Calculated properties

Within r2SCAN+rVV10, CaHg$_{2}$O$_{6}$Pt$_{3}$ (#164) is found to have a spectral width of the hyperbolic region of 0.00 eV, a CIELAB chroma C*$_{ab}$ of 9, a L* value of 58, an a* value of 9, a b* value of -1 and a total solar absorptance of a smooth, flat surface of 68 %.

BCo (#62) was studied in DFT (r2SCAN), where its spectral width of the hyperbolic region equals 0.00 eV, its CIELAB chroma C*$_{ab}$ equals 8, its L* value equals 81, its a* value equals -1, its b* value equals 8 and its total solar absorptance of a smooth, flat surface equals 41 %.

P$_{2}$Rh$_{5}$ScY (#123) was studied in DFT (r2SCAN), where its spectral width of the hyperbolic region equals 0.00 eV, its CIELAB chroma C*$_{ab}$ equals 3, its L* value equals 82, its a* value equals 1, its b* value equals 3 and its minimum plasma energy over polarizations equals 2.92 eV.

Ga$_{2}$PdY (#63) was studied in DFT (r2SCAN), where its spectral width of the hyperbolic region equals 0.00 eV, its CIELAB chroma C*$_{ab}$ equals 4, its L* value equals 77, its a* value equals 0.00, its b* value equals 4 and its minimum plasma energy over polarizations equals 4.29 eV.

Within r2SCAN+rVV10, Na2Li3Hg2Bi5 (I4mm) is found to have a spectral width of the hyperbolic region of 0.71 eV, a CIELAB chroma C*$_{ab}$ of 3, a L* value of 87, an a* value of 0.00, a b* value of -3 and a minimum plasma energy over polarizations of 1.80 eV.

Within DFT (r2SCAN), Ga$_{3}$Ge$_{3}$Rh$_{4}$Sr (#187) is found to have a spectral width of the hyperbolic region of 0.00 eV, a CIELAB chroma C*$_{ab}$ of 10, a L* value of 81, an a* value of -1, a b* value of 10 and a minimum plasma energy over polarizations of 2.81 eV.

As$_{5}$Sn$_{4}$Sr (#166) was studied in DFT (r2SCAN), where its spectral width of the hyperbolic region equals 0.14 eV, its CIELAB chroma C*$_{ab}$ equals 3, its L* value equals 80, its a* value equals 0.00, its b* value equals -3 and its minimum plasma energy over polarizations equals 1.81 eV.

Hg$_{2}$InMg$_{2}$ (#107) was studied in DFT (r2SCAN), where its spectral width of the hyperbolic region equals 0.00 eV, its CIELAB chroma C*$_{ab}$ equals 1, its L* value equals 95, its a* value equals 0.00, its b* value equals 1 and its minimum plasma energy over polarizations equals 8.08 eV.